{"compound": "Zn4EuBaSi3Ge", "space_group": "Cm", "system": "superlattice period 2 + 2", "method": "MACE-MPA-0 (machine-learned potential)", "G_H [GPa]": 36.65, "Hill-averaged Young's modulus [GPa]": 90.28, "Voigt-Reuss-Hill Poisson ratio ν_VRH": 0.232, "polycrystalline longitudinal elastic wave velocity v_l [km s⁻¹]": 4.248, "isotropic aggregate V_S [km s⁻¹]": 2.511, "Debye characteristic temperature from elastic data [K]": 304.0}